DFT results

| Crystal | Case | Method | Remark | Log10 of the rate constant of the reaction from the adsorbed state in s⁻¹ (250 °C) |
|---|---|---|---|---|
| amorphous SiO$_{2}$ surface with OH groups at a density of 4.1 nm⁻², following the adsorption step Ru(PhEt)(Et-chd) + O-H* → O-Ru(PhEt)(Et-chd·H)* | reaction Ru(PhEt)(Et-chd·H)* + H2 → Ru(Et-chd·H)(H2)* + PhEt, surface cell area 1.45 nm², p = 10 Pa | transition-state theory on rev-vdW-DF2//r²SCAN+rVV10 | not checked against measurements; a lower path may exist; from a constrained structure, not a true saddle; one patch of a glass that a learned potential made; the precursor's own reaction is doubtful; the slab has a lower form; with estimated vibrations | -9.2 |